DFT results

PBEsol+DMFT run on InSnVBr6 (P312) finished: largest lasting moment of a d shell in the paramagnet = 2.660 μB, largest instantaneous moment of a d shell = 2.878 μB